First-principles data

* Sr2N (No. 166): optB86b-vdW net magnetic moment 0.0 μB/atom